Computed values

NbRh₄Ga₃ [Pmma]
functional: r2SCAN
plasma frequency: 3.05 eV
rms Fermi velocity: 3.01 ×10⁵ m/s
resistivity times mean free path: 18.2 ×10⁻¹⁶ Ω m²
lowest plasma frequency: 1.78 eV
highest plasma frequency: 3.76 eV
resistivity times mean free path along best axis: 12.5 ×10⁻¹⁶ Ω m²

Ca₂Ag₄ZnGa₃ [P-4m2]
functional: r2SCAN
nearest neighbours (Ag–Ga): 2.54 Å
nearest neighbours (Ag–Zn): 2.63 Å
nearest neighbours (Ca–Ga): 3.26 Å

LiCe₂N₃ [Immm]
functional: r2SCAN
hole mass (along b): 0.49 m_e
hole mass (along a): 2.3 m_e
hole mass (along c): 2.4 m_e

Zr₆Ni₁₆Al₇ [Fm-3m]
functional: r2SCAN
mean Bader basin volume (Zr): 14.8 Å³
mean Bader basin volume (Ni): 16.2 Å³
mean Bader basin volume (Al): 6.3 Å³